- Cu3TeSe3Br (R3m): PBEsol G_VRH 11.99 GPa, E_VRH 33.30 GPa, elastic stiffness coefficient c11 77.58 GPa, elastic stiffness coefficient c12 33.65 GPa, elastic stiffness coefficient c13 33.59 GPa